{"compound": "Ba2GeTe2Se2", "space_group": "P21/m", "system": "substitutional F impurity at the Te site, Wyckoff 2e, x = 0.61, y = 0.25, z = 0.91", "method": "r2SCAN+rVV10 with HSE06 band edges", "transition level above valence band (+1/0) [eV]": 0.73, "transition level below conduction band (+1/0) [eV]": 0.83, "transition level above valence band (0/-1) [eV]": 0.76, "transition level below conduction band (0/-1) [eV]": 0.80}
{"compound": "(101)-oriented BaB4O7 surface", "space_group": "Pnma", "system": "outermost layer B2O3, subsurface BaO2, from the bulk band edges", "method": "r2SCAN meta-GGA", "ionization potential [eV]": 6.3}
{"compound": "CaGeO3 garnet", "system": "interstitial O", "method": "r2SCAN with HSE06 band edges", "transition level above valence band (+2/+1) [eV]": 0.08, "transition level below conduction band (+2/+1) [eV]": 4.50, "transition level above valence band (+1/0) [eV]": 1.29, "transition level below conduction band (+1/0) [eV]": 3.29, "transition level above valence band (0/-2) [eV]": 3.07, "transition level below conduction band (0/-2) [eV]": 1.50}
{"compound": "Li3BN2", "space_group": "P21/c", "system": "substitutional Si impurity at the N site, 4e site, x = 0.49, y = 0.2, z = 0.13, in the growth limit that most favours the defect", "method": "r2SCAN with HSE06 band edges", "remark": "further charges may be stable", "formation energy with Fermi level in mid gap [eV]": 3.42}
{"compound": "Y0.25Sc0.75VO4", "space_group": "I41/a", "system": "random alloy", "method": "r2SCAN meta-GGA", "mean nearest neighbour distances (Y–O) [Å]": 2.33, "mean nearest neighbour distances (Sc–O) [Å]": 2.24}
{"compound": "(10-10)-oriented wurtzite BAs surface", "space_group": "P63mc", "system": "outermost layer BAs, subsurface BAs", "method": "r2SCAN meta-GGA", "calculated gap at face [eV]": 0.38}
{"compound": "rock-salt VN", "system": "dilute substitutional Hf impurity at the vanadium site", "method": "r2SCAN meta-GGA", "remark": "with a chemical potential of -1.42 eV for the replaced atom", "heat of solution from its element [eV]": -2.70}
{"compound": "Ga3AlO6", "space_group": "R-3", "system": "interstitial O", "method": "HSE06 hybrid DFT", "zero phonon line (electron capture at charge +1) [eV]": 3.89, "relaxation energy (electron capture at charge +1) [eV]": 1.74, "emission peak if radiative (electron capture at charge +1) [eV]": 2.15, "emission width at 300 K (electron capture at charge +1) [eV]": 0.96}
{"compound": "(010)-oriented beta-AgGaO2 surface", "system": "outermost layer O, subsurface AgGa", "method": "r2SCAN meta-GGA", "filled surface states above valence top [eV]": 0.10, "tensile surface stress averaged over directions [N/m]": -0.6}
{"compound": "RbTmO2", "space_group": "R-3m", "system": "Zr on Tm's site", "method": "r2SCAN with HSE06 band edges", "remark": "further charges may be stable; 4f levels left out", "transition level above valence band (+1/0) [eV]": 4.51, "transition level below conduction band (+1/0) [eV]": 0.65}
{"compound": "MnSb2F12", "space_group": "P-1", "system": "(010) surface, ending in half a plane of F over Sb, half a plane of F and Mn, from the bulk band edges", "method": "r2SCAN+U+rVV10", "ionization potential [eV]": 9.6}
{"compound": "(310)-oriented skutterudite IrAs3 surface", "system": "outermost layer As, subsurface 2 As and 2 As, from the bulk band edges", "method": "r2SCAN meta-GGA", "ionization potential [eV]": 4.5}
{"compound": "beta-Si3N4", "space_group": "P63/m", "system": "Al-B pair (Al_Si–B_Si)", "method": "HSE06 hybrid DFT", "remark": "the host may rearrange around Al_Si–B_Si(+1)", "net spin moment (charge +1) [μB]": 1}
{"compound": "Tb3CuSiSe7", "space_group": "P63", "system": "substitutional N impurity at the Se site, Wyckoff 6c, x = 0.1, y = 0.58, z = 0.74, in the chemical potential limit that most favors the defect", "method": "r2SCAN with HSE06 band edges", "remark": "further charges may be stable", "formation energy with Fermi level in mid gap [eV]": 2.06}
{"compound": "BaIn2Se4", "space_group": "Fddd", "system": "substitutional Tm impurity at the In site, 32h position, fractional coordinates 0.09, 0.3, 0.25", "method": "r2SCAN+rVV10 with HSE06 band edges", "emission width at 300 K (hole capture at charge -2) [eV]": 0.39}
{"compound": "(010)-oriented C2H5KN3O3PS2 surface", "space_group": "P-1", "system": "outermost layer H, subsurface HO, from the bulk band edges", "method": "HSE06 hybrid DFT", "electron affinity [eV]": 1.5}
{"compound": "Th8Tc3Te4S", "space_group": "R-3m", "method": "r2SCAN+rVV10", "volume [Å³ per atom]": 29}
{"compound": "mangangordonite (MnAl2(PO4)2(OH)2·8H2O)", "system": "(10-3)-oriented surface, outermost layer 2 O, subsurface O2H6, from the bulk band edges", "method": "HSE06 hybrid DFT", "ionization potential [eV]": 6.9}
{"compound": "B6Sb", "space_group": "R-3m", "system": "neutral Sb vacancy, antimony-rich environment", "method": "r2SCAN meta-GGA", "unrelaxed formation energy [eV]": 5.22, "change of net moment [μB]": 1}
{"compound": "3R-WSe2", "system": "interstitial W", "method": "r2SCAN+rVV10 with HSE06 band edges", "remark": "further charges may be stable", "zero phonon line (hole capture at charge 0) [eV]": 0.88, "relaxation energy (hole capture at charge 0) [eV]": 0.14, "mean phonon energy (hole capture at charge 0) [meV]": 18, "lower bound on the Huang Rhys factor (hole capture at charge 0)": 7.8, "classical barrier to nonradiative capture (hole capture at charge 0) [eV]": 1.00, "emission peak if radiative (hole capture at charge 0) [eV]": 0.74}
{"compound": "Al3BC3", "space_group": "P63cm", "system": "C-on-Al antisite defect, Wyckoff site 4b, x = 1/3, y = 2/3, z = 0.03", "method": "r2SCAN with HSE06 band edges", "emission width at 300 K (hole capture at charge 0) [eV]": 0.41}
{"compound": "ordered Mg0.5Cd0.5Te", "space_group": "I-42d", "system": "H interstitial", "method": "DD-RSH-CAM", "transition level above valence band (+1/-1) [eV]": 1.58, "transition level below conduction band (+1/-1) [eV]": 1.40}
{"compound": "(001)-oriented RbSb2 surface", "space_group": "C2/m", "system": "outermost layer Sb, subsurface Rb", "method": "r2SCAN+rVV10", "surface energy [J/m²]": 0.2}
{"compound": "(01-1)-oriented ordered W0.5Mo0.5O2 surface", "space_group": "P-1", "system": "outermost layer 2 O, subsurface WMo", "method": "r2SCAN meta-GGA", "outer atoms move out from slab middle (O) [Å]": -0.07}
{"compound": "(100)-oriented B2 TaW surface", "system": "outermost layer W, subsurface Ta", "method": "r2SCAN meta-GGA", "work function [eV]": 4.0}
{"compound": "β-Ga2O3", "system": "Al-S pair (Al_Ga–S_O)", "method": "HSE06 hybrid DFT", "net spin moment (charge +2) [μB]": 0, "net spin moment (charge 0) [μB]": 0}
{"compound": "Na2Cu4S3", "space_group": "C2/m", "system": "interstitial Cu, in the growth that favours it most", "method": "r2SCAN with HSE06 band edges", "remark": "further charges may be stable", "formation energy with Fermi level in mid gap [eV]": 1.01}
{"compound": "LaZnPO", "space_group": "P4/nmm", "system": "P on O's site, in the growth that favours it most", "method": "r2SCAN with HSE06 band edges", "formation energy with Fermi level in mid gap [eV]": 3.63}
{"compound": "(100)-oriented Pb2Se5 surface", "space_group": "P1", "system": "outermost layer 2 Se, subsurface Se, from the bulk band edges", "method": "r2SCAN+rVV10", "ionization potential [eV]": 5.3}
{"compound": "ordered Mg0.2Cd0.8S", "space_group": "R3m", "system": "interstitial S", "method": "r2SCAN+rVV10 with HSE06 band edges", "unpaired electrons (charge +1)": 1, "unpaired electrons (charge 0)": 0.00}
{"compound": "(0001)-oriented rhombohedral Cr2S3 surface", "system": "outermost layer half a layer of Cr, subsurface 3 S", "method": "r2SCAN meta-GGA", "outer atoms move out from slab middle (Cr) [Å]": -0.40}
{"compound": "(001)-oriented LaAu surface", "space_group": "Cmcm", "system": "outermost layer LaAu, subsurface LaAu", "method": "r2SCAN meta-GGA", "work function [eV]": 3.0}